- amorphous InGaZnO4 (a-InGaZnO4), metal with the most spin at an O vacancy holding two H (charge +1; with a neutral H atom or a hole on O): HSE06 on r²SCAN geometries (remark: not checked against measurements; a learned potential made the glass; the isotropic part lacks core polarization; such forms are almost never the stable ones; some sites aren't minima in HSE06; most sites ionize in HSE06) isotropic ⁶⁷Zn hyperfine coupling (mean over 5 sites where that is Zn) -63.0 MHz, isotropic ⁶⁷Zn hyperfine coupling (lowest of 5 sites where that is Zn) -86.0 MHz, isotropic ⁶⁷Zn hyperfine coupling (highest of 5 sites where that is Zn) -48.0 MHz, scatter (1σ) of the isotropic ⁶⁷Zn hyperfine coupling (over 5 sites where that is Zn) 15 MHz
- α-cristobalite SiO2(101) with a single-silanol density of 4.9 nm⁻², band of the Si-O stretch of O bonded to Ru and Si (mixed with the motion of the slab's own bonds; one mode per cell) at the reacting site after the step O-H* + RuCp2 → O-Ru(C5H5)* + CpH, supercell cross-section 1.6 nm²: rev-vdW-DF2 (remark: not checked against measurements; the product may have lower forms) IR intensity per cell from the dynamic dipole normal to the surface 220 km/mol
- free-standing HfO2 slab (parent phase: polar orthorhombic Pca21, orientation: (111), cation layers: 5), ε_biaxial = +1.5%, 1 OH⁻(ads) on P+ and 1 H⁺(ads) on P− per cell of area 46 Å², polar axis ∥ [001]: r²SCAN+rVV10 (remark: not checked against measurements) cation layer 1 effective coordination number (layers numbered from the +P face) 5.9, cation layer 2 effective coordination number (layers numbered from the +P face) 6.7, cation layer 3 effective coordination number (layers numbered from the +P face) 6.8, cation layer 4 effective coordination number (layers numbered from the +P face) 6.7, cation layer 5 effective coordination number (layers numbered from the +P face) 5.8
- AlCo (Pm-3m), slip by 1/2[1-11] on (110), ε_xx = ε_yy = +2%, with x and y in the plane: LDA on r²SCAN geometries (remark: not checked against measurements; the energy rises all the way to the end) γ_usf, relaxed parallel as well as perpendicular to the slip plane 1459 mJ/m²
- Ru-on-Ru(0001) thermal ALD with Ru(C5H4Et)2, O3 and H2 dosed in that order, doses: 10 Pa for 2 s then 100 Pa for 10 s then 100 Pa for 10 s, with 5 s purges: a mean-field microkinetic model on r²SCAN+rVV10//rev-vdW-DF2 (worse than guessing on published processes) (remark: this model missed its lab check; the model has no sink for the precursor's carbon, so any that stays limits growth; no sign that the precursor is stable) maximum ALD window temperature in a 50–400 °C scan 400 °C
- reaction Ti(C6H6)* → Ti* + C6H6* on Si-terminated TiSi(210) (axes b < c < a): r²SCAN+rVV10//rev-vdW-DF2 (remark: the same calculation in rev-vdW-DF2 missed its lab check; no saddle was found on the path) energy barrier of the proposed pathway from the adsorbed reactant 1.74 eV
- Si-I, Ti interstitial, charge +2, spin 1, about C3v symmetry, nucleus: Si with 4 Si at 2.35 to 2.42 Å and 1 Ti at 2.81 Å, 2.81 Å from the atom with the most spin, mean of 3 alike: DD-PBE0 on HSE06 geometries local spin population from Voronoi analysis 0.090 electrons
- reaction Mo(PhMe)2(g) + 3 NH3(g) → Mo(s) + 11/2 C2H4(g) + 3 HCN(g): ωB97M(2) with measured sublimation enthalpies (remark: the same calculation in ωB97M-V missed its lab check) Δ_rH(298 K) 6.56 eV
- non-crystalline In–Ga–Zn oxide with [In]:[Ga]:[Zn] = 2:1:1, Zn atom (with a share of the trapped electrons; neighbours O at 1.92 and 1.95 Å; nearest metal Ga at 2.45 Å; 1.55 Å from the defect) at an O vacancy (charge 0; the missing O was bonded to 1 In, 1 Ga and 1 Zn; nearest metals Zn at 1.5 Å, Ga at 1.7 Å, In at 2.1 Å, Ga at 2.9 Å and Zn at 3.5 Å): LAK on r²SCAN geometries (remark: such values missed their lab check; a learned potential made the glass) ⁶⁷Zn NMR quadrupolar coupling parameter C_Q 45.9 MHz, EFG asymmetry parameter η 0.47